Simulation summary

* VMo2B6 [R-3m, No. 166]: PET-OMAD-S (machine-learned potential) (remark: doubtful: the cell and its end members may not have kept one structure) mixing energy relative to VB2 and MoB2 in the P6/mmm structure 8.852 meV/atom